Computed values

We ran SevenNet-0 (machine-learned potential) on GaNi2Y [P6_3/mmc] (remark: without LO-TO splitting) and found that its ω_max(Γ) is 222 cm-1.

We ran HSE06 on AlZnAgS3 [Cm] (lattice fixed to that of AgZnGaS3) (remark: without LO-TO splitting) and found that its ω_max(Γ) is 474 cm-1.

When hexagonal Mn3Ge [P63/mmc] is calculated with MACE-MPA-0 (machine-learned potential) (remark: without LO-TO splitting), the ω_max(Γ) is 223 cm-1.

We ran SevenNet-0 (machine-learned potential) on VLuS4 [C2/c] (remark: without LO-TO splitting) and found that its ω_max(Γ) is 415 cm-1.

We ran PBEsol on In3RhIrTi3 [P-6] (remark: without LO-TO splitting) and found that its ω_max(Γ) is 261 cm-1.

When Mg2AsPS6 [R3] is calculated with HSE06+D3(BJ) (remark: without LO-TO splitting), the ω_max(Γ) is 594 cm-1.

We ran r2SCAN on In4NP2As [R3m] (P = 2 GPa) (remark: without LO-TO splitting) and found that its ω_max(Γ) is 512 cm-1.

We ran r2SCAN+rVV10 on Ge3O4 [P2_1/c] (+0.75% [001] uniaxial strain) (remark: without LO-TO splitting) and found that its ω_max(Γ) is 792 cm-1.

We ran PET-MAD-S 1.6+D3(BJ) (machine-learned potential) on AlAsSiSe [P3m1] (+2% [11-20] uniaxial strain) (remark: without LO-TO splitting) and found that its ω_max(Γ) is 490 cm-1.

We ran PBEsol on ScAu5 [P4/mmm] (remark: without LO-TO splitting) and found that its ω_max(Γ) is 241 cm-1.

When pyrophyllite dehydroxylate (Al2Si4O11) (-1.5% [010] uniaxial strain) is calculated with HSE06+D3(BJ) (remark: without LO-TO splitting), the ω_max(Γ) is 1158 cm-1.

When Ag2KSbSe4 [I-42m] ((100) in-plane biaxial strain of +0.5%) is calculated with r2SCAN (remark: without LO-TO splitting), the ω_max(Γ) is 247 cm-1.